{"formula": "MoNaO2", "sg": "R-3m", "case": "(11-20) surface plane, 8.5 Å slab", "xc": "WC", "remark": "doubtful: it includes the strain energy of another functional's geometry", "surface energy γ [J m⁻²]": 1.22}
{"formula": "monoclinic ZrO2", "case": "(010) surface plane, 5.2 Å slab", "xc": "r²SCAN", "surface energy γ [J m⁻²]": 2.53, "measured": "ZrO2 (monoclinic, P21/c): mean surface energy 1.9 J/m² (surface enthalpy, derived from experimental data)"}
{"formula": "RuWO4", "sg": "P-421m", "case": "(100) surface plane, 7.1 Å slab", "xc": "GGA-PBE", "remark": "doubtful: it includes the strain energy of another functional's geometry", "surface energy γ [J m⁻²]": 1.24}
{"formula": "VOTe", "sg": "Cmmm", "case": "(100) surface plane, 12.8 Å slab", "xc": "r²SCAN", "remark": "doubtful: it includes the strain energy of another functional's geometry", "surface energy γ [J m⁻²]": 0.37}